First-principles data

## MoIn₃Al₈Sb₁₂ (4̄11) (P1, no. 1)
r2SCAN+rVV10 results
surface energy γ: 0.69 J/m^2

## scheelite-type BaWO4 (I41/a)
HSE06 hybrid DFT results
net magnetic moment μ: 0.00 Bohr magnetons per atom

## TlIn₂GaTe₄ (I222, no. 23)
HSE06 hybrid DFT results
calculated direct gap Eg^dir: 0.55 eV
calculated Eg (with SOC): 0.42 eV

## Ta3B2 (P4/mbm), interstitial Ne
r2SCAN meta-GGA results
interstitial neon binding energy: -10.56 eV
ΔV_rel(Ne_i): 14.1 Å³
change in total cell magnetisation on addition of one neon atom: 0.00 μ_B

## MgGa₂SnN₄ (Pmn2₁, no. 31)
r2SCAN+rVV10 results
heat of formation: -0.61 eV atom⁻¹

## Mn₆ZnGaN₂ (100) (P4/mmm, no. 123)
r2SCAN meta-GGA results
remark: on the Mn2ZnGa side of (100), next to Mn and Zn
energy of dissociatively adsorbed H₂ with adjacent fragments, using the r²SCAN functional: -0.05 eV

## Ag₈Ga₇SbTe₈S₈ (P1, no. 1)
HSEsol results
heat of formation: -0.42 eV atom⁻¹

## SrAg₈In₄ (321) (I4/mmm, no. 139)
r2SCAN meta-GGA results
remark: perhaps lowered by a distortion
surface energy γ: 0.66 J/m^2

## NaPr₃Te₄ (100) (Pm3̄m, no. 221)
RPBE results
RPBE ΔE_ads(*O): -0.505 eV
OOH adsorption energy (RPBE): 2.12 eV
ΔE_O* − ΔE_OOH* from RPBE: -2.63 eV

## LaCu₃ (R3̄m, no. 166)
r2SCAN meta-GGA results
heat of formation: -0.11 eV atom⁻¹

## YCo₂B₂ (I4/mmm, no. 139)
RPA on RPBE's orbitals, for r2SCAN's lowest face results
RPA surface energy: 2.20 J/m^2

## Sc₂AgZn₁₆ (R3m, no. 160)
r2SCAN meta-GGA results
cell volume per atom: 15.1 A^3/atom

## Mg2CdZnS4 (I-42m), (103) surface
r2SCAN+rVV10 results
surface energy γ: 0.86 J/m^2

## FeB₂ (Pmmn, no. 59)
r2SCAN meta-GGA results
density ρ: 5.65 g/cm^3
formation energy ΔEcp relative to the most competing phases: 65 meV/atom
E_coh: 5.79 eV atom⁻¹
DOS(EF): 0.18 per eV per atom

## La₅AgTe₄ (C2/m, no. 12)
r2SCAN meta-GGA results
compression modulus: 55 GPa

## Fe2MnAl (I4/mmm), (110) surface
r2SCAN meta-GGA results
surface energy γ: 2.10 J/m^2

## Ba₈Sr₇Bi₈In₈IrO₄₈ (111̄) (P1, no. 1)
DFT (PBEsol) results
surface energy γ: 0.92 J/m^2

## HgIn4P4S (R3m)
r2SCAN meta-GGA results
cell volume per atom: 25.8 A^3/atom

## Hf₃Se₂ (I4/mmm, no. 139)
r2SCAN+rVV10 results
G-modulus: 52 GPa
tensile modulus: 124 GPa

## La₇Ta₃W₄O₃₀ (P1̄, no. 2)
HSE06 hybrid DFT results
net magnetic moment μ: 0.00 Bohr magnetons per atom

## Ca₅CePd₆ (Cmmm, no. 65)
r2SCAN meta-GGA results
heat of formation: -0.68 eV atom⁻¹

## Cu₂AuAsTe₄ (114) (I4̄2m, no. 121)
r2SCAN+rVV10 results
surface energy γ: 0.44 J/m^2

## cubic perovskite SrFeO₃ (210)
r2SCAN meta-GGA results
surface energy γ: 1.22 J/m^2

## Fe(N₂H₅)₂(SO₄)₂ (P1̄, no. 2)
HSE06 hybrid DFT results
calculated direct gap Eg^dir: 4.22 eV

## MgCdZn₂Se₄ (I4̄2m, no. 121), interstitial Co atom
r2SCAN+rVV10 results
remark: may include the filling of a band
interstitial cobalt binding energy: -3.05 eV

## Ti₂NbMo₂ (R3̄m, no. 166)
r2SCAN meta-GGA results
remark: the magnetic order is undecided
site magnetic moment (max.): 0.13 μ_B
spontaneous magnetization: 0.05 T
absolute spin polarisation at the Fermi level: 2 %
E(lowest non-FM order) − E(FM): 1 meV per magnetic atom

## Sc₃Cu₂Ga (011̄2) (P3̄m1, no. 164)
r2SCAN+rVV10 results
workfunction: 3.40 eV

## Cu₆Zn₃Ga (P2₁/m, no. 11)
r2SCAN meta-GGA results
surface energy of the most stable facet and termination: 1.17 J/m^2
Φ (lowest-energy face, lowest-energy termination): 4.57 eV

## SrMg₂Ga₂N₄ (Cm, no. 8)
HSE06 hybrid DFT results
calculated direct gap Eg^dir: 3.01 eV
density ρ: 4.78 g/cm^3
formation energy ΔEcp relative to the most competing phases: -24 meV/atom
experimental value: SrMg2Ga2N4 (tetragonal, I4/m): density 4.77 g/cm³ (173 K, calculated from X-ray cell)

## Bi₃NbO₇ (C222₁, no. 20)
HSE06 hybrid DFT results
net magnetic moment μ: 0.00 Bohr magnetons per atom

## UNi₆Ge₄ (P6̄m2, no. 187)
r2SCAN meta-GGA results
density ρ: 9.75 g/cm^3
formation energy ΔEcp relative to the most competing phases: 28 meV/atom
E_coh: 4.80 eV atom⁻¹
DOS(EF): 0.67 per eV per atom

## ordered YTe₀.₂Se₀.₈ (C2/m, no. 12)
r2SCAN+rVV10 results
density ρ: 5.98 g/cm^3
formation energy ΔEcp relative to the most competing phases: 33 meV/atom
E_coh: 5.43 eV atom⁻¹
DOS(EF): 0.48 per eV per atom